Calculated properties

PBEsol (partly with r2SCAN force constants) + T-matrix and Boltzmann transport gives N on Si's site in diamond cubic Si in Fd-3m (charge +1, no free-carrier scattering, 1e20 defects/cm³) (remark: the same calculation in r2SCAN missed its lab check on dopants that give free carriers) a κL (300 K, defect mass perturbation only) of 122 W/(m·K) and a lattice thermal conductivity at 300 K with defect scattering from force-constant changes only of 104 W/(m·K).
r2SCAN+rVV10 gives polar orthorhombic (space group No. 29) ZrO₂ with Si on 6.25% of cation sites and uncompensated V_O on 3.12% of the O sublattice (relaxed lattice parameters and positions (zero stress), one Zr₃₀Si₂O₆₂ SQS, no configurational averaging) a mean Born effective charge on Si atoms of 3.59 e, a mean Born effective charge on Zr atoms of 5.26 e and a mean Born effective charge on O atoms of -2.66 e.
DFT (r2SCAN) gives the carbon-hafnium pair (C_Si–Hf_Si) in beta-Si₃N₄ in P6₃/m, no. 176 (charge +1, C1 symmetry, atom: the defect's C, with 3 N as neighbours) an Einstein frequency along the stiffest axis (all other atoms fixed) of 1155 1/cm, an Einstein wavenumber along the intermediate principal axis (all other atoms fixed) of 1095 1/cm and an Einstein wavenumber along the softest principal axis (all other atoms fixed) of 636 1/cm.
scalar-relativistic r2SCAN gives an isolated pair of neutral B and Pd atoms (lowest electronic state found) an E(next) − E(lowest) for the electron configurations found at R = 0.7 Å of 0.40 eV.
LAK on r2SCAN geometries predicts that an O atom (bonded to 1 In and 2 Ga; 3.79 Å from the defect) at interstitial H (charge -1; as a hydroxyl; nearest metals Ga at 2.4 Å, Zn at 2.5 Å, In at 3.1 Å, Ga at 3.4 Å and Zn at 3.6 Å) in a-InGaZnO₄ at a low density of 5.53 g/cm³ (remark: such values missed their lab check; a learned potential made the glass; metals trap two of the electrons, and in HSE06 such forms are almost never as stable as charge +1; includes a lasting rearrangement of the glass) has a C_Q(¹⁷O) of 4.89 MHz.
RPBE//rev-vdW-DF2 predicts that the reaction Ru(MeCp)2(g) + 24 N2O(g) → Ru(s) + 12 CO2(g) + 7 H2(g) + 24 N2(g) (remark: this method missed its lab check, putting depositions too far uphill) has a reaction energy (electronic) of -56.22 eV, a Gibbs reaction energy at 200 °C, all gases at 1 bar each of -70.56 eV, a Gibbs reaction energy at 300 °C, all gases at 1 bar each of -73.08 eV and a Gibbs reaction energy at 400 °C, all gases at 1 bar each of -75.65 eV.
DFT (r2SCAN) predicts that interstitial H in amorphous In-Ga-Zn oxide (In:Ga:Zn = 3:1:2) (charge -1, with H bonded to In at 1.74 Å, and 2.37 Å from the nearest O) (remark: a learned potential made the glass; this method's wavenumbers just missed their lab check) has a highest harmonic vibrational frequency of H of 1690 1/cm and a net Bader charge of H of -0.37 e.
PBE0-D3(BJ)//ωB97X-D3(BJ) gives the gas-phase dissociative ionization e⁻ + HNSi → NH + Si⁺ + 2 e⁻ (parent molecule: iminosilylene) (remark: not checked against measurements) a thermochemical threshold Eth(0 K) of 14.45 eV.
hybrid DFT (HSE06) gives substitutional lanthanum on the hafnium site in m-HfO₂ (charge +2, spin 3/2, about C1 symmetry, nucleus: O with 3 Hf at 2.09 to 2.24 Å and 1 O at 2.31 Å, 5.25 Å from the atom with the most spin) (remark: a lower, rearranged state exists) an a_iso(¹⁷O) of -18.0 MHz, a ¹⁷O anisotropic hfi parameter (A∥ − a)/2 of -22.0 MHz, an oxygen-17 quadrupole coupling constant (QCC) of -6.73 MHz, an asymmetry parameter of the electric-field-gradient (EFG) tensor of 0.25, a local spin population from Voronoi analysis of 0.413 electrons and a local s-channel spin population (PAW-sphere projection) of 0.010 electrons.
hybrid DFT (HSE06) gives amorphous Sn-Zn oxide (Sn:Zn = 2:1) (remark: a learned potential made the glass; not checked against measurements) a CBM projected onto Sn, as a share of the total of 35 %, a CBM projected onto Zn, as a share of the total of 11 % and a CBM projected onto O, as a share of the total of 54 %.
HSE06 on r2SCAN+rVV10 geometries gives Gd-doped layered hexagonal AlN (16.7% of cation sites, layers held flat) (film constrained in plane to the (0001) net of the wurtzite phase, equibiaxial strain -3%, alloy modeled by one Al₄₀Gd₈N₄₈ SQS) (remark: not checked against measurements) a film energy relative to the wurtzite-type film of 537.9 meV per formula unit.
PBEsol + Boltzmann transport gives CaPd₅ in P6/mmm, no. 191 (remark: the same calculation in r2SCAN missed its lab check) an electron-phonon resistivity at 673 K along [100] of 44.7 uOhm cm, an electron-phonon resistivity at 673 K along [001] of 33.5 uOhm cm and a directionally averaged electron-phonon resistivity at 673 K of 40.2 uOhm cm.
r2SCAN+rVV10 gives AlMe3 adsorbed on α-cristobalite SiO2(101) with 4.9 single silanols per nm² (undissociated, 0.61 molecules/nm²) (remark: this method missed its lab check) an adsorption energy relative to ½ Al2Me6 of -0.58 eV.
PBEsol on r2SCAN geometries predicts that Ta-site Cu in amorphous Ta₂N (site-averaged) (remark: not checked against measurements; a learned potential made the glass) has an E_sub with μ_Cu and μ_Ta set to the bulk elements of 1.66 eV.
PBEsol on HSE06 geometries gives interstitial Ti in wurtzite GaN in P63mc (charge +1, spin 3/2, about C3v symmetry, nucleus: Ga with 4 N at 1.95 to 1.96 Å, 3.8 Å from the atom with the most spin, mean of 3 alike) (remark: the ground state is unsure; the isotropic part lacks core polarization) an isotropic hyperfine parameter a(⁶⁹Ga) of 28.8 MHz and a b(⁶⁹Ga) (axial hf term, A∥ = a + 2b) of 0.63 MHz.
DFT (r2SCAN) gives Cu in Fm-3m, no. 225 (strained along the (110) plane normal, no lateral cell relaxation) (remark: not checked against measurements; approximate; only a few wavevectors were tested) a Cauchy stress at the first lattice instability (elastic type) of 18.1 GPa and a relative elongation ΔL/L0 at the first loss of stability of 13.2 %.
DFT-LDA predicts that an R-type BN bilayer whose stacking order changes from Ab Bc to Ab Ca as one layer slides over the other (stacking written from the bottom layer up, anion sites capitalized) (remark: not checked against measurements) has a cell parameter a (kept at the isolated-layer value) of 2.489 angstrom, a change in the potential step ΔV = V(vacuum above) − V(vacuum below) of -302.5 mV, a switchable vertical polarization in 2D (half the absolute difference in areal dipole density between the two states) of 1.339 pC/m, an E_barrier for interlayer sliding of 4.65 meV per unit cell, an interlayer sliding barrier per unit area of 0.867 meV/Å² and a maximum lateral force per unit area during interlayer sliding of 301 MPa.
PBE0-D3(BJ) gives the gas-phase reaction GeMe4 + H2S → GeMe3(SH) + CH4 an absolute wavenumber of the transition state's imaginary normal mode of 638 1/cm, a d(S-H) of the breaking bond in the transition state of 1.911 angstrom, a d(Ge-C) of the breaking bond in the transition state of 2.319 angstrom, a forming C-H bond length in the transition state of 1.251 angstrom and a forming Ge-S bond length in the transition state of 2.931 angstrom.
ωB97X-D3(BJ) gives gaseous AlMe3(CO) (name: carbonyltrimethylaluminium) a Hirshfeld charge on Al of 0.45 e, a Hirshfeld partial charge on each Me ligand of -0.22 e and a net Hirshfeld charge on coordinated CO of 0.21 e.
B2GP-PLYP-D3(BJ)//ωB97X-D3(BJ) predicts that gaseous ZrF4(PMe3) (name: tetrafluoro(trimethylphosphine)zirconium) (remark: not checked against measurements; the ion is at best metastable) has a vertical detachment energy (VDE) of the anion of 0.83 eV.
harmonic transition-state theory on r2SCAN+rVV10//rev-vdW-DF2 gives the elementary step TiHCl₃* + H* ⟶ TiCl₃* + H₂* on Al-terminated γ-phase TiAl(110) (remark: the same calculation in rev-vdW-DF2 missed its lab check on barriers; the energy of spin polarization is rev-vdW-DF2's; the saddle is only one stage's, and another may be higher; DFT didn't follow the whole path; the slab's lower magnetic state isn't used) a log10 of the reverse rate coefficient in s⁻¹ per surface site at 300 °C, for unit coverages of the reacting species of 7.0.
ωB97M-V//ωB97X-D3(BJ) predicts that the electron-induced dipolar dissociation of gaseous AlH₂(NH₂) into AlH₂⁺ and NH₂⁻ (remark: not checked against measurements) has a thermochemical threshold Eth(0 K) of 11.02 eV.
HISS gives near-interface W_In after H addition in a stack of amorphous Al₂O₃ on (001)-oriented bixbyite In₂O₃ (3.7 Å away from interface 1, within the bixbyite In₂O₃) (remark: one site in one model; the passivant doesn't stay bonded at the defect; not checked against measurements) a ΔEr (exothermic if negative) for passivation with H₂ molecules as the atom source or sink, at εF = midgap of In₂O₃ (bixbyite) of -0.80 eV.
transition-state theory on HSE06-D3(BJ)//r2SCAN+rVV10 gives the reaction C2H2(g) → C2H2* (addition to dangling bonds; one C atom bonds to each site) at two neighbouring top atoms (bare C and bare C) on otherwise H-terminated diamond (111) surface (0.88 nm² surface cell) (remark: r2SCAN+rVV10 missed its lab check on barriers; a spin crossing wasn't calculated; a structure isn't fully relaxed; its electronic state is in doubt) a log₁₀ of the rate of crossing the barrier from the gas, per free site, in s⁻¹, at p = 1 Torr and T = 700 °C of 3.8, a log₁₀ of the rate of crossing the barrier from the gas, per free site, in s⁻¹, at p = 1 Torr and T = 900 °C of 3.8 and a log₁₀ of the rate of crossing the barrier from the gas, per free site, in s⁻¹, at p = 1 Torr and T = 1100 °C of 3.8.
DFT (r2SCAN) predicts that an In atom (bonded to 5 O; to 6 O without the defect; 3.55 Å from the defect) at an O vacancy holding two H (charge +2; as one H on metal and a hydroxyl; the missing O was bonded to 1 In and 3 Zn; nearest metals In at 2.0 Å, Zn at 2.1 Å, Zn at 2.3 Å, Zn at 2.8 Å and Zn at 3.1 Å) in amorphous In-Ga-Zn oxide (In:Ga:Zn = 3:1:1) (remark: not checked against measurements; a learned potential made the glass; without the cell's charged background, about 0.2 eV higher per unit of positive charge; with the core hole its sign may differ) has an initial-state In 1s core-level shift (CLS) from the mean In binding energy in the defect-free film of -0.04 eV and an In 1s BE shift (initial state only, same atom, defective minus pristine) of 0.38 eV.
PBEsol + Boltzmann transport with a constant mean free path gives Nb₂CP in P6₃/mmc, no. 194 (r2SCAN-relaxed structure) (remark: not checked against measurements) a relative resistivity change in a transverse magnetic field (orbital effect, averaged over three axes, B times mean free path of 100 T nm) of 1.1 %, a relative resistivity change in a transverse magnetic field (orbital effect, averaged over three axes, B times mean free path of 1000 T nm) of 31 %, an orbital contribution to the longitudinal magnetoresistance at Bλ = 100 T nm, averaged over x, y and z of 0.45 % and an orbital contribution to the longitudinal magnetoresistance at Bλ = 1000 T nm, averaged over x, y and z of 13 %.
B2GP-PLYP-D3(BJ)//ωB97X-D3(BJ) predicts that gaseous RuCl3(NH2)⁻ (quartet, anion of: amidotrichlororuthenium) (remark: a ground state's spin is unsure) has a doublet–quartet electronic energy gap (ED − EQ) of 0.10 eV.
RPBE on rescaled r2SCAN geometries predicts that an unsupported (110) film with a thickness of 0.69 nm, made of PtAl in P2₁3, no. 198 (atomic layers: 12, termination: Al on Al/Pt (both surfaces), as-cut outer layer spacing: 0.65 Å, temperature: 300 K, current direction: [1-10]) (remark: not checked against measurements) has a ballistic-limit G/W (chemical potential shift Δμ = -0.2 eV) of 5.07 G₀/nm, a ballistic-limit G/W (chemical potential shift Δμ = -0.1 eV) of 4.45 G₀/nm, a ballistic-limit G/W (chemical potential shift Δμ = +0.1 eV) of 4.84 G₀/nm and a ballistic-limit G/W (chemical potential shift Δμ = +0.2 eV) of 4.49 G₀/nm.
TASK on r2SCAN geometries predicts that InGaZnO4 (R3m) with Ce on 25% of the Ga sites (3.1×10²¹ cm⁻³) (crystal with Ga and Zn in separate layers, periodic array of neutral dopants, at the undoped r2SCAN lattice, no spin-orbit coupling) (remark: not checked against measurements; dopant states pin the Fermi level, so the carrier count is an estimate) has a height of the Fermi level above the conduction band bottom for rigid-band doping of the pure crystal to the same free-electron density of 0.662 eV and a Fermi-level density of states N(EF) for the same number of electrons in rigid host bands of 1.1e+21 per eV per cm³.
scalar-relativistic MP2 predicts that the isolated neutral Tc–Lu diatomic system (pair energy minus the sum of the isolated-atom energies, lowest state found) (remark: not checked against measurements; far from CCSD(T), as second order isn't enough) has an E_int at R = 1.3 Å of 38.95 eV, an E_int at R = 1.4 Å of 20.93 eV, an E_int at R = 1.5 Å of 9.933 eV and an E_int at R = 1.6 Å of 3.415 eV.
rev-vdW-DF2 predicts that the reaction WOCl* → WCl* + O* on Si-terminated tetragonal WSi2(112) (remark: this method missed its lab check; a much lower path may exist) has an Ea from the adsorbed reactant of 1.27 eV.
RPBE gives Cd on Au's site in Au in Fm-3m (remark: the same calculation in PBEsol missed its lab check) an elastic dipole P, with Pij = P δij (positive for expansion of the host) of 1.8 eV.